Computed values

According to PBEsol, In4P3Sb [I-42m] has a bulk elastic modulus of 59 GPa.
According to PBEsol, rhombohedral LiAsH6 [R-3, #148] has a bulk elastic modulus of 22 GPa.